Calculated properties

| formula | space group | case | functional | remark | result |
|---|---|---|---|---|---|
| missing molybdenum atom on the C11b MoSi₂(110) surface terminated by a mixed molybdenum–silicon layer | - | ideal bulk-truncated surface | r²SCAN | not checked against measurements; a lower path may exist; uses lower magnetic states in which it wasn't relaxed; this ideal face wouldn't be stable in equilibrium | Vineyard prefactor for hopping across [1̄10] 23 THz; magnitude of the imaginary frequency at the saddle point, across [1̄10] 2.9 THz |
| θ-Al2O3 | C2/m | interstitial H, net spin 1 μB at charge 0 and 0 μB at charge -1 | HSE06 | one charge is never the lowest (negative U); such values missed their lab check | emission linewidth at 0 K for hole capture by the -1 charge state 0.87 eV |
| (101) face of α-cristobalite SiO₂ bearing 2.4 –OSi(CH3)3 and 2.4 –OH groups per square nanometer | - | band of the rock of CH3 bonded to Si (mixed with the antisymmetric Si-C stretch of CH3 bonded to Si; motion of the slab's own bonds; the 3rd highest in wavenumber of 3 such; 9 modes per cell), cell area 1.6 nm² | r2SCAN+rVV10 | such values missed their lab check in r2SCAN+rVV10; one of several forms of this termination; less sure, as it couples to atoms that were held | mean harmonic wavenumber weighted by IR intensity 679 cm⁻¹; vibrational wavenumber in the harmonic approximation with hydrogen exchanged for deuterium 529 cm⁻¹ |
| HfZrO₄ | Pc | Rh-on-Hf substitution, net spin moment: 1 μB for charge -2, 0 μB for charge -3, metastable defect configuration for charge -2 | HISS | this method missed its lab check | (2-/3-) level relative to the valence band maximum 4.45 eV; (2-/3-) level's depth below the conduction band minimum 2.04 eV |
| N vacancy with added OH near the interface of Si3N4 on the polar faces of GaN | - | a-Si₃N₄/GaN(0001) Ga-face, interface 1, 1.2 Å into the a-Si₃N₄ | HSE06 | one site in one model; shallow levels aren't counted; the passivant doesn't stay bonded at the defect | stable charge state q at EF = EV (GaN) 2 e; stable charge q at the GaN conduction-band edge Fermi level position 0.00 e |
| NH₃* → NH₂* + H* on acac-precovered Mo(321) (1.8 acac/nm²) | - | 1.67 nm² cell, acac: acetylacetonate | optB88-vdW//rev-vdW-DF2 | not checked against measurements; the layer has a lower arrangement that the search missed | reaction energy with each species adsorbed separately -1.26 eV |
| gaseous CF3I | - | name: trifluoroiodomethane | binary-encounter-Bethe (BEB) theory on G0W0 levels//ωB97X-D3(BJ) | not checked against measurements | Maxwellian electron-impact ionization rate coefficient at Te = 2 eV 2.1e-16 m³/s; Maxwellian electron-impact ionization rate coefficient at Te = 3 eV 1.7e-15 m³/s; Maxwellian electron-impact ionization rate coefficient at Te = 5 eV 1.1e-14 m³/s; Maxwellian electron-impact ionization rate coefficient at Te = 10 eV 6.1e-14 m³/s |
| cubic Sc2O3 | Ia-3 | Zn migration by the vacancy mechanism, path: the lowest for long-range travel, on Sc's site, paired with a vacancy of Sc, charge -4 | PBEsol | the pair may not be bound; not checked against measurements | barrier height for migration 2.22 eV |
| amorphous InZnO_x (In/Zn = 1/3) | - | O atom (bonded to 4 Zn; 3.66 Å from the defect) at an O vacancy holding two H (charge +2; as one H on metal and a hydroxyl; the missing O was bonded to 1 In and 3 Zn; nearest metals In at 1.9 Å, Zn at 2.2 Å, Zn at 2.2 Å, Zn at 2.3 Å and In at 3.3 Å) | HSE06 on r2SCAN geometries | such values missed their lab check; a learned potential made the glass | ¹⁷O quadrupolar coupling constant C_Q 1.50 MHz |
| gas-phase dissociation S(OiPr)2 → S(OiPr) + OiPr | - | - | PBE0-D3(BJ)//ωB97X-D3(BJ) | not checked against measurements | D_0 2.63 eV |
| monoclinic ZrO₂ | - | complex of a Ti-on-Zr substitution and the O self-interstitial, charge state -2 | r²SCAN | such values missed their lab check | initial-state chemical shift of the oxygen 1s binding energy for one atom 1.4 Å from the centre of the defect, referenced to the perfect lattice -0.45 eV; initial-state chemical shift of the oxygen 1s binding energy for one atom 1.7 Å from the centre of the defect, referenced to the perfect lattice -1.13 eV; initial-state chemical shift of the oxygen 1s binding energy for one atom 2.0 Å from the centre of the defect, referenced to the perfect lattice -0.28 eV; initial-state chemical shift of the oxygen 1s binding energy for one atom 2.1 Å from the centre of the defect, referenced to the perfect lattice -0.02 eV; initial-state chemical shift of the oxygen 1s binding energy for one atom 2.3 Å from the centre of the defect, referenced to the perfect lattice -0.62 eV; initial-state chemical shift of the oxygen 1s binding energy for one atom 2.9 Å from the centre of the defect, referenced to the perfect lattice -0.51 eV |
| RhAl | Pm3̄m | vacancy-mediated K diffusion, on the Rh sublattice, in a pair with one Rh vacancy | optB86b-vdW on r2SCAN geometries | the same calculation in r2SCAN missed its lab check; may not be converged with the cell's size; an upper bound | activation energy of diffusion at a fixed vacancy concentration 2.91 eV |
| Pca2₁ Hf₀.₅Zr₀.₅O₂ with Sr on 3.12% and Ta on 6.25% of the cation sites | - | zero stress, one Zr₁₅Hf₁₄Ta₂SrO₆₄ SQS supercell, coherent switching path through the t-phase | PBEsol | not checked against measurements | transition-state energy for polarization switching, relative to the initial polar state 50.3 meV per formula unit; relative energy of the reversed state (initial state = 0, dopants not redistributed) -5.6 meV per formula unit; ½ΔP on switching, c-axis component 54.3 μC cm⁻² |
| amorphous InZnO_x (In/Zn = 2/1) | - | O atom (bonded to 3 In; to 3 In and 1 Zn without the defect; 2.40 Å from the defect) at an O vacancy (charge +2; the missing O was bonded to 4 In; nearest metals In at 2.3 Å, In at 2.4 Å, In at 2.5 Å, In at 2.8 Å and Zn at 3.4 Å) | r²SCAN | not checked against measurements; a learned potential made the glass; without the cell's charged background, about 0.2 eV higher per unit of positive charge; with the core hole its sign may differ | initial-state O 1s binding energy relative to the average for oxygen in the defect-free film 0.05 eV; defect-induced initial-state shift in the O 1s binding energy of the same atom 0.38 eV |
| initially bare InP(110), after adsorbing 2.7 Cl per nm² | - | 1.47 nm² cell | HSE06//r2SCAN+rVV10 | a rebuilt layer, which a real surface needn't reach; r2SCAN+rVV10 missed its lab check on level shifts | energy of the highest occupied electronic state in the slab's upper half, with the vacuum level at zero -6.52 eV; LUMO energy of the top half of the slab with respect to the vacuum level -4.77 eV |
| hydrogen-terminated Si(001)-2×1 surface with SB steps in the non-rebonded configuration | - | reaction SnH4(g) + H* → SnH3* + H2(g) (exchange with a surface group; the molecule's Sn atom gives one of its own H atoms to the leaving group, and takes the surface's) at a surface Si atom at a step's edge, 4.73 nm² surface cell | transition-state theory on ωB97M-V//r2SCAN+rVV10 | not checked against measurements | log10 k (s⁻¹) for barrier crossing from the adsorbed state, 800 °C 3.2 |